r²SCAN predicts that the LaNiGe2(001) surface (space group No. 62) (15.7-Å-thick slab) has a work function of 3.79 eV.
HSE predicts that In at the Ga position (site 2 of 6) in Ga3P2As (space group No. 156) (1 out of 24) (remark: doubtful: it includes the strain energy of another functional's geometry) has a substitution energy of 0.45 eV.
r2SCAN+rVV10 predicts that the (100) surface of SrCo2N2 (space group I4/mcm) (12.0 Å film) has a work function of 3.34 eV.
HSE predicts that a neutral Mo-on-W antisite (site 2 of 3) in TaW5Mo6 (space group No. 71) (supercell size: 24 atoms) has a density of states within about 0.4 eV of the Fermi energy of 0.375 states/eV per atom.
PET-OMat-S (machine-learned potential) predicts that Cu2ZnGeSe3Te (space group No. 38) has a Hill shear modulus of 24.67 GPa, an E_Hill of 64.50 GPa, a highest Γ-point phonon frequency of the simulation cell of 246.8 cm^-1, a polycrystalline Poisson's ratio ν (Hill average) of 0.307, a longitudinal wave velocity of the polycrystalline aggregate of 4.027 km s⁻¹ and an isotropic aggregate V_S of 2.124 km s⁻¹.
HSE12s gives the (100) surface of La5Ir2Zn5 (space group C2/m) (11.5 Å film) a work function of 2.62 eV.
vdW-DF gives the VTaC2(100) surface (space group No. 12) (12.9-Å-thick slab) (remark: doubtful: it includes the strain energy of another functional's geometry) a surface energy per unit area of 1.35 J m⁻².
r²SCAN predicts that Li substituting for Nb in NbS (space group P3m1) (1 in 18) has a unit-cell parameter a of 3.303 Å, a cell parameter along the c axis of 3.309 Å, a doped-site bond distance d_avg, averaged over the 6 nearest neighbours of 2.514 Å and a ΔV_atom/V_atom of 0.073 %.
AM05 gives Zn substituting for Ni in CaYNi2As2 (space group P63/mmc) (1 in 12) (remark: doubtful: it includes the strain energy of another functional's geometry) a substitution energy of 0.34 eV.
r²SCAN predicts that CsUZrTe5 (space group No. 51) has a density of states within about 0.4 eV of the Fermi energy of 0.515 states/eV per atom, a spin polarisation of the electronic states near the Fermi level of 53.92 % and a largest atomic spin magnetic moment of 2.345 μ_B.
GGA-PBEsol predicts that the Ta5Rh4Pd(101) surface (space group No. 123) (5.6-Å-thick slab) (remark: doubtful) has a density of states within about 0.2 eV of the Fermi energy of 1.061 states/eV per atom.
r2SCAN+D3(BJ) gives a neutral O vacancy defect (site 1 of 3) in SnAl2O4 (space group No. 40) (42-atom supercell, referenced to the pure elements) a defect formation enthalpy ΔH_f of 6.15 eV.
r2SCAN+rVV10 predicts that a nanosheet of In2SiS3 (space group No. 2) (3 monolayers) (remark: doubtful: the k-points may have missed a band edge, or a crossing of bands) has an E_vac − E_CBM of 2.98 eV.
r2SCAN+D4 predicts that a neutral N vacancy defect (site 1 of 4) in ordered In2.5Al0.5N2As (space group No. 156) (supercell size: 36 atoms) has a density of states within about 0.4 eV of the Fermi energy of 0.190 states/eV per atom.
MACE-MPA-0 (machine-learned potential) gives ordered Mg0.25Cd0.75Te0.125S0.125Se0.75 (space group No. 1) a formation enthalpy of -0.76 eV atom⁻¹.
r2SCAN+SOC gives the Ta3Mo(010) surface (space group No. 11) (9.2-Å-thick slab) a density of states within about 0.2 eV of the Fermi energy of 0.915 states/eV per atom.
HSE predicts that RhNiCu2 (space group No. 12) (remark: doubtful: it includes the strain energy of another functional's geometry) has a formation enthalpy of 0.10 eV atom⁻¹.
r²SCAN predicts that Ti at the vanadium position in V3S4 (space group No. 176) (1 out of 12) has a density of states within about 0.4 eV of the Fermi energy of 0.513 states/eV per atom.
HSE gives the V4CrMn(110) surface (space group No. 123) (8.1-Å-thick slab) a work function of 4.83 eV.
BEEF-vdW gives the Bi3SbTe2(010) surface (space group No. 15) (20.9-Å-thick slab) a calculated energy gap of 0.00 eV.
HSE predicts that a neutral Rh-on-La antisite in LaRhGa (space group P4/nmm) (24-atom cell, from the pure elements) (remark: doubtful: it includes the strain energy of another functional's geometry) has a defect formation enthalpy ΔH_f of 2.36 eV.
HSE12s gives the WPd4(10-11) surface (space group No. 166) (9.5-Å-thick slab) a calculated energy gap of 0.00 eV.
GGA-PBEsol predicts that a neutral Ta interstitial in TlTaF6 (space group No. 166) (supercell size: 24 atoms) has a M_tot per cell of 1 μ_B and a largest atomic spin magnetic moment of 0.309 μ_B.
r²SCAN predicts that NaAgTa2N4 (space group No. 82) has a hole effective mass (harmonic mean over directions) of 1.117 m_e.
PBEsol+DMFT predicts that a nanosheet of MnTeMoO6 (space group No. 18) (1L) (remark: not the ground state) has a largest local d moment surviving at long times in the paramagnet of 4.840 μ_B and a max. instantaneous d moment of 4.856 μ_B.
HSE gives La8Sn5P (space group No. 82) a density of states within about 0.4 eV of the Fermi energy of 0.553 states/eV per atom.
HSE gives the Ge3Si6C(11-20) surface (space group No. 160) (5.6-Å-thick slab) a calculated energy gap of 0.00 eV.
GGA-PBEsol predicts that a neutral W vacancy defect (next to 3 Mo and 5 W) in TaW4Mo (space group No. 11) (supercell size: 24 atoms) has a density of states within about 0.4 eV of the Fermi energy of 0.606 states/eV per atom.
GGA-PBEsol gives a neutral Fe-on-Si antisite in Zr6FeSi2 (space group No. 157) (27-atom supercell, referenced to the pure elements) a defect formation enthalpy ΔH_f of 2.43 eV.
HSE gives ThNiSi (space group No. 109) a density of states within about 0.2 eV of the Fermi energy of 0.595 states/eV per atom.
GGA-PBEsol gives the GdGa2(10-11) surface (space group No. 191) (10.8-Å-thick slab) an average nearest-neighbor distance ⟨d_NN⟩ of 2.631 Å, a distance between the top and bottom atomic planes of the slab of 8.764 Å and a shortest interatomic distance of 2.422 Å.
r²SCAN predicts that the Ca3Al2Si2(010) surface (space group No. 71) (4.5-Å-thick slab) has a work function of 2.89 eV.